Q: What does a mean-field microkinetic model on RPBE//rev-vdW-DF2 (worse than guessing on published processes) give for thermal ALD of Mo on Mo(110) from Mo(C6H6)(CO)3, then H2O2 (doses: 10 Pa for 2 s then 100 Pa for 10 s, with 5 s purges) (remark: this model missed its lab check; the model has no sink for the precursor's carbon, so any that stays limits growth; saturation is unsure, as dense layers rebuild the surface; no growth of Mo, with solid Mo4O11 favoured; that may be false, as this functional puts deposition too far uphill; the lack of growth may be false, as a ligand can't leave in the model)?
A: The net Mo growth per cycle at 100 °C is 0.00 atoms/nm².